| Compound | System | Method | Remark | Result |
|---|---|---|---|---|
| NH$_3$-assisted Si(NH$_2$)$_3$-NHSiH$_3$ + H2O reaction (aqueous Si–N cleavage, silicon nitride cluster model) | 3 additional explicit water molecules, 1 M etchant, associative mechanism | LC-ωPBE-D3(BJ)/SMD//B3LYP-D4 | this method missed its lab check; in ωB97M-V/SMD it lies below a neighboring minimum, so is no barrier from that side | Gibbs energy of the first transition state relative to the separated reactants (Si-O forms and H transfer, 25 °C) 64.4 kJ/mol |
| OH⁻-mediated cleavage of the Si–O bond of Si(OH)$_2$-O in cyclic Si(OH)$_2$O(SiH$_2$O), a molecular model of strained SiO$_2$, in water | 3 additional explicit water molecules, 1 M etchant, associative mechanism | DLPNO-CCSD(T)/CBS//B3LYP-D4 plus ωB97M-V/SMD solvation | this method missed its lab check; in ωB97M-V/SMD it lies below a neighboring minimum, so is no barrier from that side | Gibbs energy of the first transition state relative to the separated reactants (Si-O forms, 25 °C) 9.0 kJ/mol; Gibbs energy of the third transition state relative to the separated reactants (2 H transfers, 25 °C) 11.7 kJ/mol |
| Si–H bond cleavage in SiH$_3$-H by HF in aqueous solution | 3 additional explicit water molecules, 1 M etchant, associative mechanism | r²SCAN-D4/SMD//B3LYP-D4 | this method missed its lab check; in ωB97M-V/SMD it lies below a neighboring minimum, so is no barrier from that side | Gibbs energy of the first transition state relative to the separated reactants (Si-F forms and 2 H transfers, 25 °C) 74.9 kJ/mol; Gibbs energy of the second transition state relative to the separated reactants (Si-H breaks and H transfer, 25 °C) 62.9 kJ/mol |
| Si-Si bond cleavage in Si(SiH$_3$)F$_2$-SiH$_3$ (a cluster model of silicon) by F⁻ in aqueous solution | 3 additional explicit water molecules, 1 M etchant, associative mechanism | DLPNO-CCSD(T)/CBS//B3LYP-D4 plus ωB97M-V/SMD solvation | this method missed its lab check; no saddle was found, so a constrained structure stands in for it; in ωB97M-V/SMD it lies below a neighboring minimum, so is no barrier from that side | Gibbs energy of the first transition state relative to the separated reactants (Si-F forms, 25 °C) 30.8 kJ/mol |
| water attack on SiH$_3$–OSiH$_3$ (molecular model of hydridosilsesquioxane) in the aqueous phase with cleavage of the Si–O bond | extra explicit H2O: 3, medium: pure water, mechanism: associative | LC-ωPBE-D3(BJ)/SMD//B3LYP-D4 | this method missed its lab check; in ωB97M-V/SMD it lies below a neighboring minimum, so is no barrier from that side | Gibbs energy of the first transition state relative to the separated reactants (Si-O forms and 2 H transfers, 25 °C) 83.7 kJ/mol; Gibbs energy of the second transition state relative to the separated reactants (Si-O breaks and 2 H transfers, 25 °C) 82.6 kJ/mol |
| silicon oxidation by aqueous H$_2$O$_2$ in the cluster approximation (Si-Si bond of SiH$_2$(OH)-Si(OH)$_3$) | reactants plus 3 explicit H2O, etchant conc. 1 M, multistep oxidative route | ωB97M-V/SMD//B3LYP-D4 | this method missed its lab check; in ωB97M-V/SMD it lies below a neighboring minimum, so is no barrier from that side | Gibbs energy of the first transition state relative to the separated reactants (Si-O forms and 2 H transfers, 25 °C) 72.9 kJ/mol |
| rupture of the Si–O linkage of Si(OH)$_3$-OH by H$_3$PO$_4$ acting together with H$_3$O⁺ in water | 3 additional explicit water molecules, 1 M preassociated etchant, associative pathway | ωB97M-V/C-PCM//B3LYP-D4 | this method missed its lab check; in ωB97M-V/SMD it lies below a neighboring minimum, so is no barrier from that side | Gibbs energy of the first transition state relative to the separated reactants (Si-O forms, 25 °C) 31.1 kJ/mol |
| the aqueous cleavage of the Si-C bond of Si(OH)2F-CH2SiH3 (a cluster model of SiC or SiCO) by water | 3 further explicit waters, in pure water, associative path | r²SCAN-D4/SMD//B3LYP-D4 | this method missed its lab check; in ωB97M-V/SMD it lies below a neighboring minimum, so is no barrier from that side | Gibbs energy of the first transition state relative to the separated reactants (Si-O forms and 3 H transfers, 25 °C) 65.6 kJ/mol |